r2SCAN+rVV10 run on CoNi2Al3 [P4/mmm] finished: density of states within about 0.2 eV of the Fermi energy = 0.447 states/eV per atom
LDA (VWN) run on GaNiPt2 [P4/mmm], +6.75% shear deformation between [001] and [100] finished: magnetic moment per atom = 0.0 μB/atom
mBJ run on CdS3SeZn3 [R3m] finished: hole effective mass (harmonic mean over directions) = 0.580 m_e
vdW-DF-C09 run on AlCu2Ni [F-43m] finished: volume per atom = 12 Å³ per atom
DFT-HSE06 run on RhSn2 [I4/mcm], under biaxial strain of +2% in the (110) plane (remark: without LO-TO splitting) finished: highest-frequency Γ mode without LO–TO splitting = 217 1/cm
DFT-HSE06 run on PtTa7 [I4/mmm] finished: single-crystal elastic constant C33 = 305.3 GPa, single-crystal elastic constant C44 = 98.28 GPa, VRH Poisson's ratio = 0.331, longitudinal acoustic velocity (polycrystalline average) = 4.402 km/s, polycrystalline shear wave velocity = 2.214 km/s, Debye temperature (elastic) = 284.7 K
DFT-PBEsol run on Tl2HSBr [P21/m], +2% uniaxial strain along [100], other dimensions held finished: energy difference ΔE with respect to the unstrained lattice = 0.802 meV atom⁻¹, axial stress under uniaxial loading (tensile positive) = 0.489 GPa
DFT-PBEsol run on Ga4P4SZn [R3m] (remark: without LO-TO splitting) finished: highest-frequency Γ mode without LO–TO splitting = 378 1/cm